Calculated properties

Q: What does r²SCAN+rVV10 with independent particles and HSE06's gap, at long wavelengths give for Sn2KI5 in I4/mcm?
A: The Δn(ω→0) in the IPA is 0.112 and the independent-particle refractive index in the long-wavelength limit is 2.52.

Q: What does r²SCAN+rVV10 with independent particles and HSE06's gap, at long wavelengths give for GeTe in Cmc21?
A: The Δn(ω→0) in the IPA is 0.992 and the independent-particle refractive index in the long-wavelength limit is 4.30.
Experimentally, GeTe (R3m) has a refractive index of 6 (polycrystal, 298 K, zero-frequency limit, electronic part only).

Task: estimate the r²SCAN with independent particles and HSE06's gap, at long wavelengths result for CuYS2 in Pnma.
Answer: Δn(ω→0) in the IPA 0.122 and independent-particle refractive index in the long-wavelength limit 2.57

Q: What does r²SCAN+rVV10 with independent particles and HSE06's gap, at long wavelengths give for ZnCuRbI6 in P2?
A: The Δn(ω→0) in the IPA is 1.548 and the independent-particle refractive index in the long-wavelength limit is 2.55.